{"compound": "Ge11Si", "space_group": "C2", "system": "Sn_Si center, 1 in 4", "method": "DFT-LDA", "remark": "doubtful: it includes the strain energy of another functional's geometry", "substitutional energy [eV]": 0.2}
{"compound": "Li3SbO4 (lithium orthoantimonate)", "space_group": "P2/c", "system": "(010) surface plane, 12.2 Å film", "method": "r²SCAN", "ionization potential (IP) [eV]": 6.4}
{"compound": "LaPtAuSi2", "space_group": "P4/nmm", "system": "(100) surface plane, 6.5 Å film", "method": "HSE", "remark": "doubtful", "vacuum work function [eV]": 4.0}
{"compound": "β-gallium selenide", "system": "Rh_Se center, 1 in 16", "method": "r²SCAN+D3(BJ)", "cell parameter a [Å]": 3.760, "c [Å]": 15.47, "mean distance between the dopant and its 3 nearest neighbours [Å]": 2.367, "volumetric strain based on volume per atom [%]": -4.101}
{"compound": "HgAl2S4", "space_group": "I-4", "system": "Si_Al center (site 1 of 2), 1 in 10", "method": "HSE", "substitutional energy [eV]": 2.9}
{"compound": "VWAsP", "space_group": "Pmn21", "system": "(010) surface plane, 11.4 Å film", "method": "r²SCAN", "vacuum work function [eV]": 4.9}
{"compound": "WMo2Ru3", "space_group": "P-6m2", "method": "GGA-PBEsol", "volume per atom [Å3/atom]": 14}
{"compound": "Fe15Pd", "space_group": "Pm-3m", "method": "DFT-LDA", "D(E) averaged from about 0.4 eV below to about 0.4 eV above EF [states/eV per atom]": 1.084, "spin polarisation near the Fermi level [%]": 11.11, "maximum local spin moment [μB]": 2.187}
{"compound": "CaCdPb", "space_group": "P-62m", "system": "(10-10) surface plane, 6.7 Å film", "method": "GGA-PBEsol", "vacuum work function [eV]": 3.3}
{"compound": "ordered Sn0.2Ge0.8S0.4Te0.6", "space_group": "Cm", "system": "V_Ge⁰ center (site 1 of 4), 30-atom cell, from the pure elements", "method": "r²SCAN", "ΔEf [eV]": -0.2}
{"compound": "Ga3Al5P8", "space_group": "Amm2", "system": "Zn substituting for Ga (site 2 of 2), 1 in 6", "method": "GGA-PBEsol", "substitutional energy [eV]": 1.1}
{"compound": "La2Sb", "space_group": "P4/nmm", "system": "(101) surface plane, 8.2 Å film", "method": "v2-sregTM", "vacuum work function [eV]": 2.5}
{"compound": "Ti4Mo3", "system": "(10-11) slab, about 11 Å thick ({433} on the underlying cubic axes)", "method": "HSEsol", "D(E) averaged from about 0.2 eV below to about 0.2 eV above EF [states/eV per atom]": 0.938}
{"compound": "Mg3Ag2Ga9", "space_group": "C2/m", "system": "(100) surface, 12.0 Å film", "method": "HSE12", "remark": "doubtful", "D(E) averaged from about 0.2 eV below to about 0.2 eV above EF [states/eV per atom]": 0.270}
{"compound": "RhAl8", "space_group": "I4/mmm", "system": "(100) surface, 8.4 Å film", "method": "rev-vdW-DF2", "remark": "doubtful: it includes the strain energy of another functional's geometry", "E_surf [J m⁻²]": 1.1}
{"compound": "YScSe2", "space_group": "R3m", "method": "r²SCAN+SOC", "D(E) averaged from about 0.4 eV below to about 0.4 eV above EF [states/eV per atom]": 0.441}